DFT-LDA gives Mg2MnI3Br3 in #1 (remark: doubtful: it includes the strain energy of another functional's geometry) an energy of mixing from Mg2MnI6 and Mg2MnBr6 in the P-31m structure of 9.973 meV/atom.